compound	symmetry	case	functional	mean Ti–neighbor distance (7 nearest neighbors) [angstrom]	mean Ta–neighbor distance (7 nearest neighbors) [angstrom]
TaTiSi<sub>2</sub>	P2<sub>1</sub>/m	4 + 4 superlattice	DFT (r2SCAN)	2.614	2.642